compound & symmetry & case & method & remark & isotropic ²⁷Al HFCC [MHz] & axial part b of the aluminum-27 hyperfine interaction (A∥ = A$_{iso}$ + 2b) [MHz] \\
\hline
α-Al2O3 & R-3c & Cd on Al's site, charge +1, spin 1, about C3 symmetry, nucleus: Al with 6 O at 1.82 to 1.96 Å, 1.9 Å from the atom with the most spin, mean of 3 alike & PBEsol on HSE06 geometries & the isotropic part lacks core polarization & -5.25 & -0.27 \\
AlN & - & V$_{\mathrm{Al}}$-Zr$_{\mathrm{Al}}$ associate, charge -1, spin 1/2, about C1 symmetry, nucleus: Al with 4 N at 1.87 to 1.90 Å, 1.87 Å from the atom with the most spin & r2SCAN on HSE06 geometries & the isotropic part lacks core polarization & -29.5 & 0.79 \\
rutile SnO2 & P42/mnm & Al on Sn's site next to In on Sn's site, charge -1, spin 1/2, about Cs symmetry, nucleus: Al with 6 O at 1.86 to 2.06 Å, part of the defect, 2.06 Å from the atom with the most spin & r2SCAN on HSE06 geometries & the isotropic part lacks core polarization & -15.1 & 0.73 \\
C & Fd-3m & Al on C's site next to B on C's site, charge +1, spin 1/2, about Cs symmetry, nucleus: Al with 3 C at 1.80 to 1.84 Å and 1 B at 1.92 Å, part of the defect, 1.84 Å from the atom with the most spin & HSE06 & probably depends on the cell's size; the isotropic part lacks core polarization & -63.8 & 19.0 \\
zircon-type HfSiO$_4$ & - & Al$_{\mathrm{Si}}$-Al$_{\mathrm{Si}}$ associate, charge -1, spin 1/2, about Cs symmetry, nucleus: Al with 4 O at 1.70 to 1.81 Å, part of the defect, 1.81 Å from the atom with the most spin & PBEsol on HSE06 geometries & this charge is never the stable one; the isotropic part lacks core polarization & -16.9 & 0.73 \\